the reaction N2H4* → NH2NH* + H* on Mo(110) precovered with 1.1 C6H6 per nm², 1.75 nm² cell / r²SCAN+rVV10//rev-vdW-DF2 (remark: the same calculation in rev-vdW-DF2 missed its lab check on clean surfaces' barriers; any barrier to entering the layer is left out) / E_TS − E(gas-phase reactant): -1.17 eV
amorphous In-Ga oxide (In:Ga = 1:1), In atom (with a share of the trapped electrons; neighbours O at 2.11, 2.18, 2.22 and 2.32 Å; nearest metal In at 2.96 Å; 2.6 Å from the defect) at interstitial H (charge -1; as a hydroxyl; nearest metals Ga at 2.4 Å, In at 2.5 Å, In at 2.6 Å, Ga at 3.1 Å and In at 3.2 Å) / LAK ΔSCF on r²SCAN geometries (remark: not checked against measurements; a learned potential made the glass; metals trap two of the electrons, and in HSE06 such forms are almost never as stable as charge +1; includes a lasting rearrangement of the glass; without the cell's charged background, about 0.2 eV higher per unit of positive charge) / ΔBE(In 3d) relative to the In mean in the defect-free film: -0.33 eV
near-interfacial V_O (F added) in Si4O5N2/Si(001), distance from interface 1 into the amorphous Si4O5N2: 4.7 Å / hybrid DFT (HSE06) (remark: one site in one model; its depth differs with its charge) / total spin magnetization in charge state -1: 0.00 Bohr magnetons / d(F–Si), shortest bond of the F atom, q = -1: 1.587 Å / atomic charge of F in the intrinsic atomic orbital basis, charge state -1: -0.55 e
rhombohedral LaAlO3, H–Sr defect pair (H_i–Sr_La), lowest formation energy configuration for each q / HSEsol (remark: the pair may not be bound; not checked against measurements) / charge-state transition level (0/2−) referenced to the VBM: 4.54 eV
N replacing O, with added F, close to the interface of the a-SiO2/a-InGaZnO4 heterostructure, model no. 2, distance from interface 1 into the amorphous InGaZnO4: 3.5 Å / TASK (remark: one site in one model; a metastable level in HSE06; includes a wider rearrangement of the stack; its depth differs with its charge; the same calculation in HSE06 missed its lab check) / (0/-1) charge transition level above the VBM of amorphous InGaZnO4: 1.07 eV
m-ZrO2, Pb replacing Zr (Pb_Zr), defect charge +1, electron spin 1/2, point symmetry ~C1 / PBEsol on HSE06 geometries / total oxygen spin population: 1.03 electrons / total lead spin population: 0.00 electrons / total zirconium spin population: -0.03 electrons
Ni3 Sn4 (space group C2/m, #12), J ∥ [001] on (010), single crystal, Fuchs-Sondheimer-type diffuse surfaces with p = 0 / r²SCAN + a Boltzmann size-effect model (remark: not checked against measurements; its bulk resistivity comes from a calculation that missed its lab check) / resistivity of a 5 nm wide square wire at 295 K: 33.8 μΩ·cm / resistivity of a 10 nm wide square wire at 295 K: 24.4 μΩ·cm / resistivity of a 20 nm wide square wire at 295 K: 19.4 μΩ·cm
aqueous reaction in which the HO2⁻ anion oxidizes the germanium–silicon bond of the SiGe model cluster Ge(SiH3)F2-SiH3, reactants plus 3 explicit H2O, etchant conc. 1 M, multistep oxidative route / PBE0-D3(BJ)/SMD//B3LYP-D4 (remark: this method missed its lab check; the change with temperature is unreliable; rough, as its top isn't a saddle; ωB97M-V's barriers for Ge and SiGe are far above those from measured etch rates) / log10(k_Eyring/s⁻¹) per bond at 80 °C with 1 mol/L etchant: 4.4
an extra Pt atom in amorphous W36Si14N50, relaxed from the largest voids, mean over sites / DFT (r2SCAN) (remark: this method missed its lab check; a learned potential made the glass; the glass settled further at some sites; single hops understate the barrier to diffusion) / energy barrier of the most facile single hop: 1.26 eV / dissolution energy at the saddle point of the lowest-barrier hop, relative to bulk Pt: 1.78 eV
HfO2 (space group Pca21), N on O's site next to a vacancy of O, charge +3, at a 3-fold site of O, C1 symmetry, local vibrational mode: the only one, mainly a stretch of O-N / RPBE at r²SCAN's lattice (remark: its lab check passed, but had no case like this; may lie within the host's longitudinal optical band) / harmonic wavenumber: 815 1/cm
GaP (space group F-43m), interstitial Li at the P core of the Lomer edge dislocation, Burgers vector 1/2⟨110⟩, line along ⟨110⟩, glide plane (001), core structure: 5/7 ring, one defect per 15.4 Å of line / DFT (r2SCAN) (remark: this method missed its lab check in Si; may be much too strong, as the cell's other dislocations add to the shear; the core shifts or is rebuilt, so it depends on the defects' spacing; includes the potential of a charged line, which depends on the cell; the crystal between the cell's cores is strongly sheared) / defect–dislocation interaction energy at defect charge q = +1, with attraction counted as positive: -0.07 eV
RhF6* on F-precovered Rh(111), 9.9 F nm⁻², 1.01 nm² surface supercell / rev-vdW-DF2 / total net Bader charge summed over the adsorbate atoms: -0.88 e / change in surface work function after adsorption: 0.75 eV / highest harmonic vibrational frequency of the adsorbate: 655 1/cm